Computed values

Within PBE0-D3(BJ)//ωB97X-D3(BJ), the gas-phase dissociation IrCp(CO)(N2) → IrCp(N2) + CO (remark: not checked against measurements) is found to have a bond dissociation energy at 0 K of 2.94 eV.
the gas-phase dissociation In(MeCp)Me → In(MeCp) + CH3 was studied in PBE0-D3(BJ)//ωB97X-D3(BJ) (remark: not checked against measurements), where its bond dissociation energy at 0 K equals 0.27 eV.
the gas-phase dissociation Bi(vinyl) → Bi + C2H3 was studied in PBE0-D3(BJ)//ωB97X-D3(BJ) (remark: not checked against measurements), where its bond dissociation energy at 0 K equals 2.18 eV.
the gas-phase bond fission of PH2(SH) yielding PH(SH) + H was studied in B2GP-PLYP-D3(BJ)//ωB97X-D3(BJ) (remark: not checked against measurements), where its bond dissociation energy at 0 K equals 3.09 eV.
Within PBE0-D3(BJ)//ωB97X-D3(BJ), the gas-phase dissociation RhBr3 → RhBr2 + Br (remark: not checked against measurements; a ground state's spin is unsure) is found to have a bond dissociation energy at 0 K of 1.72 eV.
the gas-phase dissociation AlMe2(CH2SiMe3) → AlMe(CH2SiMe3) + CH3 was studied in ωB97M-V//ωB97X-D3(BJ) (remark: not checked against measurements), where its bond dissociation energy at 0 K equals 3.66 eV.
gas-phase AlH(SiH3) fragmentation yielding AlH and SiH3 was studied in B2GP-PLYP-D3(BJ)//ωB97X-D3(BJ) (remark: not checked against measurements), where its bond dissociation energy at 0 K equals 1.55 eV.
the gas-phase dissociation ZrCl(OH)3 → ZrCl(OH)2 + OH was studied in CCSD(T)//ωB97X-D3(BJ) (remark: not checked against measurements), where its bond dissociation energy at 0 K equals 5.43 eV.
Within ωB97M-V//ωB97X-D3(BJ), gas-phase Ga(SH)3 fragmentation yielding Ga(SH)2 and SH (remark: not checked against measurements) is found to have a bond dissociation energy at 0 K of 3.44 eV.
the gas-phase bond fission of AuCl(NH3) yielding Au(NH3) + Cl was studied in ωB97M-V//ωB97X-D3(BJ) (remark: not checked against measurements), where its bond dissociation energy at 0 K equals 4.41 eV.
Within ωB97M-V//ωB97X-D3(BJ), the gas-phase dissociation PhNMe2 → Ph + NMe2 (parent molecule: N,N-dimethylaniline) (remark: not checked against measurements) is found to have a bond dissociation energy at 0 K of 4.01 eV.
the gas-phase bond fission of SiH2I yielding SiH2 + I was studied in CCSD(T)//ωB97X-D3(BJ) (remark: not checked against measurements), where its bond dissociation energy at 0 K equals 2.19 eV.